Computed values

With rev-vdW-DF2, we obtain for the band of the C-C stretch of CH3 bonded to C (mixed with the rock of CH3 bonded to C; symmetric N-C stretch of CH bonded to two C and N; the 2nd highest in wavenumber of 4 such; one mode per cell) at the reacting site after the step SiH3(NiPr2) → SiH3* + NiPr2* on bare Ru(0001) (1.0 nm² cell) (remark: such values missed their lab check in r2SCAN+rVV10; the product may have lower forms) a harmonic frequency of 901 cm-1.

Calculations on the reaction Si2H6* → 2 SiH3* on Ni-terminated δ-Ni2Si(100) (axes b < a < c) precovered with 5.7 Cl per nm² (1.05 nm² surface supercell) with RPBE//rev-vdW-DF2 (remark: the layer rearranges into a higher form than its reference, and a lower one may exist; it may split as it lands; a lower path, on which other bonds change too, may exist) yield an activation energy from the adsorbed reactant of 1.46 eV.

Calculations on brittle cleavage along a (100) sheet of Ca solutes occupying Cu lattice sites in copper (space group Fm-3m, cubic) (Ca areal density 3.92 nm⁻², i.e. 1 per 4 in-plane primitive cells, uncharged cell, interlayer spacing 1.79 Å at the cut) with RPBE on rescaled r2SCAN geometries (remark: the same calculation in r2SCAN missed its lab check) yield a segregation energy per Ca atom from the bulk to the relaxed fracture surface (negative for an embrittler) of -2.10 eV and a relative change in relaxed cleavage energy compared with the pristine crystal of -50.1 %.

With r2SCAN+rVV10, we obtain for SiMe3Cl adsorbed on fluorinated wurtzite ZnO(0001), with 5.6 bridging F per nm² (coverage 0.92 per nm², intact) (remark: the slab has an unscreened polarization field; at best metastable, as a reacted form is lower in r2SCAN+rVV10; a bond of the surface opens) a shortest Cl-Zn bond length between adsorbate and surface of 2.49 Å, a maximum change in Si–Cl bond length upon adsorption of 0.077 Å and a maximum change in Si–C bond length upon adsorption of -0.013 Å.

Calculations on the band of the torsion of CH3 bonded to N (4 modes per cell) at the reacting site after the step Ge-H* + Hf(NEtMe)4 → Ge-Hf(NEtMe)3* + HNEtMe on Ge(100)-(2×1), with one H on each dimer atom (1.3 nm² cell) with rev-vdW-DF2 (remark: not checked against measurements; the product may have lower forms) yield an out-of-plane IR intensity per cell of 5.5 km/mol.

Calculations on a rock-salt MgO supercell with 12 of its 16 Mg atoms replaced by Be (lowest-energy config. found, stress = 0, SG C2/m) with DD-PBE0 on r2SCAN+rVV10 geometries (remark: not checked against measurements; the rock-salt cell is probably only metastable; the structure is a saddle, not a minimum) yield a theoretical energy gap of 8.8 eV.

Calculations on an Au dopant on a Ge site in tetragonal germanium oxide (charge 0, spin 1/2, about C2h symmetry, nucleus: O with 3 Ge at 1.87 to 1.90 Å, 4.47 Å from the atom with the most spin, mean of 4 alike) with HSE06 yield an isotropic ¹⁷O HFCC of -2.74 MHz, a ¹⁷O anisotropic hfi parameter (A∥ − a)/2 of -1.59 MHz, a nuclear quadrupole coupling constant of ¹⁷O of 8.06 MHz, an asymmetry of the EFG tensor of 0.15, a spin density integrated over the atom's Voronoi cell of 0.008 electrons and a p contribution to the site's PAW-sphere spin magnetisation of 0.007 electrons.

Calculations on a Zn atom (bonded to 4 O; 3.64 Å from the defect) (the lower in coupling of 2 such) at interstitial H (charge -1; as a hydroxyl; nearest metals Ga at 2.4 Å, Ga at 2.6 Å, Ga at 2.6 Å, Zn at 2.7 Å and Zn at 2.8 Å) in amorphous In-Ga-Zn oxide (In:Ga:Zn = 1:1:4) with r2SCAN (remark: such values missed their lab check; a learned potential made the glass; it may ionize in a larger cell; metals trap two of the electrons, and in HSE06 such forms are almost never as stable as charge +1; includes a lasting rearrangement of the glass) yield a ⁶⁷Zn quadrupole coupling C_Q (eQV_zz/h) of 26.8 MHz and an asymmetry ηQ of the quadrupole coupling tensor of 0.18.